Ru4Ni (Immm), (010) surface, 3.7 Å film
functional: LDA
electronic density of states near the Fermi level (within about 0.2 eV): 1.818 states/eV per atom

CuIn3 (P21/m)
functional: PBEsol
electronic density of states near the Fermi level (within about 0.2 eV): 0.377 states/eV per atom

(110)-oriented Rb3As2 surface (C2/c), t_film = 12.6 Å
functional: PBEsol
electronic density of states near the Fermi level (within about 0.2 eV): 0.921 states/eV per atom

BaPt2Ga2, (100) surface slab, ~9 Å thick, outermost Ga replaced by In
functional: r2SCAN
electronic density of states near the Fermi level (within about 0.2 eV): 0.475 states/eV per atom

CoNi5 (P2/m)
functional: vdW-DF-cx
electronic density of states near the Fermi level (within about 0.2 eV): 1.365 states/eV per atom
spin polarization P close to the Fermi level: -75.88 %
largest on-site spin moment: 1.654 μB

(11-20)-oriented Mg2Pd3Sn surface (P-3m1), t_film = 11.3 Å
functional: PBEsol
electronic density of states near the Fermi level (within about 0.2 eV): 0.416 states/eV per atom

Zr6ZnSb2 (P-62m)
functional: HSE06
electronic density of states near the Fermi level (within about 0.2 eV): 0.383 states/eV per atom

Ti5NbAl6 (Immm), (001) surface, 17.8 Å film
functional: r²SCAN+SOC
electronic density of states near the Fermi level (within about 0.2 eV): 0.735 states/eV per atom

SrZnGa2Sn (Imm2), (100) surface, 8.9 Å film
functional: PBEsol+D3(BJ)
remark: doubtful
electronic density of states near the Fermi level (within about 0.2 eV): 0.365 states/eV per atom

BaMgAu2Al2 (P-3m1), (11-20) surface, 4.5 Å film
functional: r2SCAN
electronic density of states near the Fermi level (within about 0.2 eV): 0.513 states/eV per atom

Pt5In, (010) surface slab, ~12 Å thick, outermost Pt replaced by Ag
functional: r2SCAN
electronic density of states near the Fermi level (within about 0.2 eV): 0.502 states/eV per atom

MgYSc (P4/nmm), (100) surface, 5.0 Å film
functional: optB88-vdW
electronic density of states near the Fermi level (within about 0.2 eV): 1.817 states/eV per atom